Compound & Symmetry & Case & Method & Remark & Result \\
\hline
Zr4CrGa3 & I4/mcm & - & PBE & - & magnetization M 0.00 Bohr magnetons per atom \\
CdZn$_2$Te$_3$ & P3m1 & +2% uniaxial strain parallel to [1$\bar{1}$00] & PBE & - & m$_e$* 0.07 m0 \\
MnBO$_3$ & C2/c & - & PBE+U & - & E$_f$ -2.41 eV atom⁻¹ \\
CdPbO$_2$ & P4mm & pressure: 1 GPa & r2SCAN+rVV10 & doubtful & m$_e$* 0.55 m0 \\